Computed values

Calculations on the sublimation 1/2 Bi2(Et)4(s) → BiC4H10(g) (molecular solid, P21/c, 2 f.u. per primitive cell) with rev-vdW-DF2 (remark: this method missed its lab check on differences between like compounds; probably too high, as the crystal has no thermal expansion or disorder) yield a sublimation entropy at 298 K and 1 bar of 204 J/(mol K).